DFT results

With r²SCAN+rVV10, we obtain for La-doped wurtzite AlN with La on 8.33% of cation sites ((0001) film, in-plane biaxial strain 0%, a single quasi-random Al44La4N48 configuration) (remark: not checked against measurements) a κ⊥ (static, perpendicular to c, fixed strain) of 9.44 and a static relative permittivity εr along c at constant strain of 11.33.

Calculations on wurtzite GaN with Ge on 6.25% of the cation sites and compensating vacancies on 2.08% of the cation sites (stress-free, one quasi-random Ga44Ge3N48 cell) with r²SCAN+rVV10 (remark: not checked against measurements) yield a κ⊥ (static, perpendicular to c, fixed strain) of 9.74 and a static relative permittivity εr along c at constant strain of 10.67.

Calculations on Sc-doped wurtzite GaN with Sc on 25% of cation sites ((0001) film, in-plane biaxial strain 0%, a single quasi-random Ga36Sc12N48 configuration) with r²SCAN+rVV10 (remark: not checked against measurements) yield a κ⊥ (static, perpendicular to c, fixed strain) of 10.39 and a static relative permittivity εr along c at constant strain of 12.50.

With LDA, we obtain for Lu-doped wurtzite GaN with Lu on 8.33% of cation sites ((0001) film, in-plane biaxial strain +3%, a single quasi-random Ga44Lu4N48 configuration) (remark: not checked against measurements) a κ⊥ (static, perpendicular to c, fixed strain) of 11.00 and a static relative permittivity εr along c at constant strain of 12.17.

With PBEsol, we obtain for wurtzite AlN co-doped with Ca (8.33% of cation sites) and Si (8.33% of cation sites) ((0001) film, in-plane biaxial strain +1%, a single quasi-random Al40Ca4Si4N48 configuration) (remark: not checked against measurements) a κ⊥ (static, perpendicular to c, fixed strain) of 9.13 and a static relative permittivity εr along c at constant strain of 10.85.

With LDA, we obtain for Lu-doped wurtzite Al0.83Sc0.17N with Lu on 4.17% of cation sites (fully relaxed Al38Sc8Lu2N48 supercell, one special quasi-random structure) a κ⊥ (static, perpendicular to c, fixed strain) of 9.18 and a static relative permittivity εr along c at constant strain of 11.65.

With PBEsol, we obtain for wurtzite GaN with oxygen substituted on 6.25% of anion sites and a compensating cation-vacancy concentration of 2.08% of cation sites (Ga47N45O3 cell at its equilibrium lattice parameters) (remark: not checked against measurements) a κ⊥ (static, perpendicular to c, fixed strain) of 9.91 and a static relative permittivity εr along c at constant strain of 11.17.

With PBEsol, we obtain for wurtzite GaN co-doped with Zn (16.7% of cation sites) and Ti (16.7% of cation sites) ((0001) film, in-plane biaxial strain +2%, a single quasi-random Ga32Zn8Ti8N48 configuration) (remark: not checked against measurements) a κ⊥ (static, perpendicular to c, fixed strain) of 12.81 and a static relative permittivity εr along c at constant strain of 15.08.

With LDA, we obtain for wurtzite GaN with Y on 16.7% of the cation sites ((0001) film at -3% biaxial strain, one quasi-random Ga40Y8N48 cell) (remark: not checked against measurements) a κ⊥ (static, perpendicular to c, fixed strain) of 10.49 and a static relative permittivity εr along c at constant strain of 11.93.

Calculations on wurtzite AlN co-doped with Ca (4.17% of cation sites) and Zr (4.17% of cation sites) (fully relaxed Al44Ca2Zr2N48 supercell, one special quasi-random structure) with r²SCAN+rVV10 yield a κ⊥ (static, perpendicular to c, fixed strain) of 8.32 and a static relative permittivity εr along c at constant strain of 10.30.

With r2SCAN, we obtain for wurtzite AlN with Zr on 6.25% of the cation sites and compensating vacancies on 2.08% of the cation sites ((0001) film at +2% biaxial strain, one quasi-random Al44Zr3N48 cell) (remark: not checked against measurements) a κ⊥ (static, perpendicular to c, fixed strain) of 8.72 and a static relative permittivity εr along c at constant strain of 12.11.

With r²SCAN+rVV10, we obtain for wurtzite AlN co-doped with Mg (25% of cation sites) and Ta (12.5% of cation sites) (fully relaxed Al30Mg12Ta6N48 supercell, one special quasi-random structure) a κ⊥ (static, perpendicular to c, fixed strain) of 8.86 and a static relative permittivity εr along c at constant strain of 11.20.